Computed values

ZnCu₂SiSe₃S (Cm), temperature: 600 by DFT (r2SCAN) -> lattice thermal conductivity along c at 600 K by the Boltzmann equation in r2SCAN 2.58 W/(m K)
Ga₂Mg₃S₆ (R3), temperature: 600 by DFT (r2SCAN) -> lattice thermal conductivity along c at 600 K by the Boltzmann equation in r2SCAN 2.95 W/(m K)
defect chalcopyrite Ga₂ZnTe₄ (I-4), temperature: 600 by r2SCAN+rVV10 -> lattice thermal conductivity along c at 600 K by the Boltzmann equation in r2SCAN 2.81 W/(m K)